DFT results

Task: estimate the HSE06@PBE result for the (11-20) facet of Mg2ZnSTe2 in P3m1 (4.3 Å film).
Answer: ionisation energy 6.34 eV

Task: estimate the LAK result for Cs4Au7Sn2 in R-3m.
Answer: density of states within about 0.4 eV of the Fermi energy 0.260 states/eV per atom

Q: What does PET-MAD-S 1.6+D3(BJ) (machine-learned potential) give for substitutional tin on the gallium site in GaBP2 in R3m (1 in 7)?
A: The substitutional energy is 1.52 eV.

Q: What does r²SCAN give for ilmenite-type MgSnO3 in R-3?
A: The unit cell dimension a is 5.265 Å and the c lattice constant is 14.10 Å.
As measured, it has a = 5.234 Å (rhombohedral).

Task: estimate the PBE+D3(BJ) result for a sheet of alpha-As2Te3 in C2/m (1 layer).
Answer: cleaving energy 0.57 J/m2

Q: What does HSE give for substitutional magnesium on the aluminum site (site 1 of 2) in InGaAl2N4 in Cm (25% Mg)?
A: The theoretical widest DOS gap near the Fermi level E_F is 2.085 eV, the theoretical energy gap between occupied and unoccupied states is 0.000 eV, the net spin magnetisation per cell is 0.999 μB and the largest atomic spin magnetic moment is 0.325 μB.

Q: What does r²SCAN give for a neutral vacancy on the oxygen sublattice (next to 2 Hf) in Ba2HfZrO6 in P4/mmm (30-atom cell)?
A: The theoretical widest DOS gap near the Fermi level E_F is 2.958 eV and the theoretical energy gap between occupied and unoccupied states is 0.478 eV.

Task: estimate the MACE-MPA-0 (machine-learned potential) result for a neutral Ge vacancy in WGeSi in Cmmm (36-atom cell, from the pure elements).
Answer: E_f 0.98 eV

Task: estimate the revPBE result for the (010) surface of PtGe2 in Pnnm (9.3 Å film).
Answer: WF 4.44 eV

Q: What does GGA-PBE give for the (110) facet of V2CB in P4/mmm (8.4 Å film)?
A: The WF is 4.55 eV.

Q: What does PET-MAD-S 1.6 (machine-learned potential) give for neutral antisite antimony on the lithium sublattice in LiSb in P4/mmm (32-atom cell, Li-rich)?
A: The E_f is 3.12 eV.

Task: estimate the GGA-PBE result for the (010) facet of Ga2Al3NP4 in Cm (3.7 Å film).
Answer: EA 3.68 eV

Task: estimate the MACE-MPA-0 (machine-learned potential) result for HfTi3NbN5 in Imm2.
Answer: mean atomic volume 10.3 Å³ per atom

Q: What does PBE+D3(BJ) give for substitutional carbon on the nitrogen site (site 4 of 8) in Ge3Si3N8 in Cc (1 in 16) (remark: doubtful)?
A: The net spin magnetisation per cell is 1 μB and the largest atomic spin magnetic moment is 0.870 μB.

Task: estimate the GGA-PBE result for Cd3HgS3Se in P3m1.
Answer: unit cell dimension a 4.257 Å and c lattice constant 13.88 Å

Task: estimate the r²SCAN result for O substituting for N (site 4 of 4) in YSc6N7 in R-3m (14.3% O).
Answer: density of states within about 0.4 eV of the Fermi energy 0.137 states/eV per atom